DFT results

rev-vdW-DF2 predicts that C14 Laves phase NbFe2 (P63/mmc) has a lattice constant a of 4.732 Å and a lattice constant c of 7.798 Å. When it is measured, a = 4.82, c = 7.87 Å (Laves, phase within Nd-Fe-B magnet alloy).